- InAs(001)-β2(2×4), clean, reaction Zn(C2H5)2(g) → ZnC2H5* + C2H5* (dissociative adsorption) at the two atoms of one dimer (bare As and bare As), first-layer dimer, supercell area 2.96 nm²: r2SCAN+rVV10 product-state bond length of the newly formed Zn–As bond 2.41 Å, product-state bond length of the newly formed C–As bond 2.00 Å